Computed values

## clean Mo(110) surface, band of the antisymmetric Mo-O stretch of O bonded to three Mo (the lower in wavenumber of 2 such; one mode per cell) at the reacting site after the step OH* → O* + H* (earlier: OH is adsorbed alone), computational cell 1.1 nm² in area
r2SCAN+rVV10 results
remark: the product may have lower forms
mean length of the stretching bonds: 2.058 Å
Cartesian force constant between the bond's two atoms (along the bond): 8.0 eV/Å²

## hydroxylated α-cristobalite SiO₂(101) (single silanols, 4.9 OH/nm²), band of the O-H stretch of weakly hydrogen-bonded OH bonded to Si (the higher in wavenumber of 2 such; 2 modes per cell) at the reacting site before the step O-H* + Ru(EtCp)(dmpd) → O-Ru(EtCp)* + Hdmpd (dmpd = 2,4-dimethylpentadienyl), computational cell 1.6 nm² in area
r2SCAN+rVV10 results
mean length of the stretching bonds: 0.964 Å
Cartesian force constant between the bond's two atoms (along the bond): 48.9 eV/Å²
hydrogen-bond length from H to O: 2.55 Å

## hydroxyl-terminated monoclinic HfO₂(1̄11) with 2.3 terminal and 2.3 bridged OH per nm², band of the Hf-F stretch of F bonded to Hf and W (mixed with the antisymmetric W-F stretch of F bonded to Hf and W; skeletal bend at W bonded to five F and two O; the lower in wavenumber of 2 such; one mode per cell) at the reacting site after the step O-H* + WF6 → O-WF5* + HF, computational cell 1.3 nm² in area
rev-vdW-DF2 results
remark: other bonds also changed, which the equation doesn't show; the product may have lower forms
mean length of the stretching bonds: 2.134 Å

## (001) face of silicon (2×1 structure, rest of the surface covered with H), band of the Si-H stretch of SiH bonded to three Si (one mode per cell) at the reacting site after the step H2O(g) → OH* + H* (at the two atoms of one dimer (bare Si and bare Ge)), computational cell 2.4 nm² in area
DFT (PBEsol) results
remark: the product may have lower forms
mean length of the stretching bonds: 1.509 Å

## amorphous InGaZnO₄ slab bearing 6.9 OH per square nanometer of surface, band of the C-C stretch of CH3 bonded to C (mixed with the O-C stretch of CH bonded to two C and O; the lower in wavenumber of 2 such; one mode per cell) at the reacting site after the step O-AlMe(OiPr)* + H2O → O-Al(OH)(OiPr)* + CH4 (earlier: AlMe2(OiPr) monomer binds at O-H and loses Me as CH4), computational cell 1.2 nm² in area
rev-vdW-DF2 results
remark: one small patch, and a learned potential made the glass; the product may have lower forms
mean length of the stretching bonds: 1.521 Å

## amorphous Si₃N₄ at surface coverages of 4.3 nm⁻² for NH₂ and 4.3 nm⁻² for NH, band of the symmetric N-H stretch of weakly hydrogen-bonded NH2 bonded to Si (mixed with the symmetric N-H stretch of weakly hydrogen-bonded NH2 bonded to Hf and Si; one mode per cell) at the reacting site after the step N-H* + HfCl4 → N-HfCl3* + HCl, computational cell 1.2 nm² in area
r2SCAN+rVV10 results
remark: one small patch, and a learned potential made the glass; the product may have lower forms
mean length of the stretching bonds: 1.014 Å
Cartesian force constant between the bond's two atoms (along the bond): 40.7 eV/Å²
share of the named motion in the band: 75 %
hydrogen-bond length from H to N: 2.41 Å

## clean Ir(111) surface, band of the antisymmetric Ti-N stretch of N bonded to two C, Ir and Ti (mixed with the skeletal bend at N bonded to two C, Ir and Ti; one mode per cell) at the reacting site after the step Ti(NMe2)4 → Ti(NMe2)3* + NMe2*, computational cell 1.0 nm² in area
DFT (PBEsol) results
remark: the product may have lower forms
mean length of the stretching bonds: 2.030 Å

## bare Ge(100), with buckled dimers (p(2×2)), band of the symmetric C-H stretch of CH2 bonded to C and N (the higher in wavenumber of 2 such; 2 modes per cell) at the reacting site after the step Hf(NEtMe)4 → Hf(NEtMe)3* + NEtMe*, 1.3 nm² cell
rev-vdW-DF2 results
remark: the product may have lower forms
mean length of the stretching bonds: 1.109 Å

## bare α-Al₂O₃(0001) slab, band of the antisymmetric C-H stretch of CH3 bonded to N (the lower in wavenumber of 2 such; 2 modes per cell) at the reacting site after the step SiMe2(NMe2)2 → SiMe2(NMe2)* + NMe2*, computational cell 1.4 nm² in area
r2SCAN+rVV10 results
remark: other bonds also changed, which the equation doesn't show; the product may have lower forms
mean length of the stretching bonds: 1.095 Å
Cartesian force constant between the bond's two atoms (along the bond): 29.5 eV/Å²